DFT results

| compound | case | method | remark | E_ads of the molecule (negative = bound) [eV] |
|---|---|---|---|---|
| β-Si3N4(0001) with 6.0 OH and 6.0 NH per nm², carrying the product of Ru(dmbd)(CO)3 → Ru(dmbd)(CO)2* + CO | H2 adsorbed, 1.50 nm² supercell | optB88-vdW//r²SCAN+rVV10 | not checked against measurements; the slab has a lower form | -0.11 |
| Cu2O(100) with 5.6 bridging OH per nm² (a model of copper's native oxide) | H2 adsorbed on a full inhibitor layer of 3-hexyne (bound by hexyne + H* → C6H11*; 2.8 per nm²), 1.43 nm² cell | optB88-vdW//r²SCAN+rVV10 | r2SCAN+rVV10 missed its lab check on layers' densities and losses | -0.07 |
| 0.50 ML O/Mo(110) in the (2×1) phase (3-fold hollow sites) | HfCl4 adsorbed, 1.12 nm² supercell | RPBE//r²SCAN+rVV10 | not checked against measurements | -0.36 |
| amorphous SiO2 with 4.1 OH per nm² | thiophene adsorbed, 1.45 nm² cell | optB88-vdW//r²SCAN+rVV10 | not checked against measurements; one patch of a glass that a learned potential made; the reference surface relaxed to a lower form; the slab has a lower form | -0.84 |
| Si0.5Ge0.5(100)-(2×1), with one H on each dimer atom | tetrakis(dimethylamido)hafnium adsorbed, 1.22 nm² cell | rev-vdW-DF2//r²SCAN+rVV10 | not checked against measurements; one random arrangement of the alloy | -0.63 |
| Ru (0001), bare | (cyclopentadienyl)tris(dimethylamido)hafnium adsorbed on a full inhibitor layer of hexafluoroacetylacetone (enol) (bound by Hhfac → C5HO2F6* + ½ H2; 2.5 per nm²), 1.57 nm² supercell | r²SCAN+rVV10 | not checked against measurements | -0.83 |
| hydroxylated monoclinic ZrO2(-111), with 4.5 bridging OH per nm² | bis(cyclopentadienyl)dihydridomolybdenum adsorbed, 1.33 nm² cell | r²SCAN+rVV10 | not checked against measurements; includes a rearrangement of the surface | -1.02 |
| clean (100) surface of TiN | WOCl4 adsorbed, 1.16 nm² supercell | r²SCAN+rVV10 | not checked against measurements | -5.09 |
| Cu (111), bare | HfI4 adsorbed on a full inhibitor layer of 3-hexyne (bound by hexyne → C6H9* + ½ H2; 2.7 per nm²), less one molecule per cell,, 1.48 nm² supercell | rev-vdW-DF2//r²SCAN+rVV10 | not checked against measurements; the inhibitors move aside, over an unknown barrier | -2.18 |
| Cl-passivated Si(100)-2×1 with each dimer atom bonded to one Cl | SiH4 adsorbed, 1.18 nm² supercell | r²SCAN+rVV10 | not checked against measurements | -0.13 |
| a-Al2O3 slab with 7.2 surface OH per nm² | tricarbonyl(cycloheptatriene)molybdenum adsorbed, 1.11 nm² supercell | rev-vdW-DF2//r²SCAN+rVV10 | not checked against measurements; one patch of a glass that a learned potential made; the slab has a lower form | -1.00 |
| W (110), bare | (2,4-dimethylpentadienyl)(ethylcyclopentadienyl)ruthenium adsorbed, 1.13 nm² supercell | rev-vdW-DF2//r²SCAN+rVV10 | this method missed its lab check on desorption; crowded by its periodic images; the adsorbed molecule has a nearly broken bond | -3.83 |
| a-TiO2 slab with 4.1 surface OH per nm² | tricarbonyl(trimethylenemethane)ruthenium adsorbed on a full inhibitor layer of ethanol (bound by EtOH + OH* → C2H5O* + H2O; 4.1 per nm²), 1.46 nm² supercell | rev-vdW-DF2//r²SCAN+rVV10 | not checked against measurements; one patch of a glass that a learned potential made | -0.60 |
| amorphous MoO3 with 4.1 × 10¹⁴ OH/cm² (model of Mo native oxide) | MoO2Cl2 adsorbed on a full inhibitor layer of butylphosphonic acid (bound by BuPO3H2 + OH* → PC4H10O3* + H2O; 3.4 per nm²), less one molecule per cell,, 1.46 nm² supercell | rev-vdW-DF2//r²SCAN+rVV10 | not checked against measurements; one patch of a glass that a learned potential made; the reference layer relaxed to a lower form | -0.56 |
| AlN(0001), with NH2 on three in four of the top Al atoms and NH3 on the rest | butanethiol adsorbed, 1.00 nm² cell | optB88-vdW//r²SCAN+rVV10 | not checked against measurements; the polar slab has an unscreened field | -0.66 |
| clean (001) surface of C54-type TiSi2 | bis(cyclopentadienyl)dihydridomolybdenum adsorbed, 1.57 nm² supercell | optB88-vdW//r²SCAN+rVV10 | not checked against measurements; the adsorbed molecule has a nearly broken bond; the slab has a lower form | -2.08 |
| Pt (111), bare | tetrakis(dimethylamido)molybdenum adsorbed, 1.07 nm² supercell | RPBE//r²SCAN+rVV10 | not checked against measurements; its electronic state is in doubt | -0.07 |
| a-Ta2O5 slab with 4.7 surface OH per nm² | HfCl4 adsorbed on a full inhibitor layer of butanethiol (bound by BuSH + OH* → C4H9S* + H2O; 3.1 per nm²), 1.27 nm² supercell | HSE06-D3(BJ)//r²SCAN+rVV10 | not checked against measurements; one patch of a glass that a learned potential made; the slab has a lower form | -1.67 |
| amorphous HfO2 with 6.7 OH per nm² | HfCl4 adsorbed on a full inhibitor layer of ethanol (bound by EtOH + OH* → C2H5O* + H2O; 5.9 per nm²), less one molecule per cell,, 1.19 nm² cell | optB88-vdW//r²SCAN+rVV10 | not checked against measurements; it binds more strongly between the inhibitors; one patch of a glass that a learned potential made | -0.77 |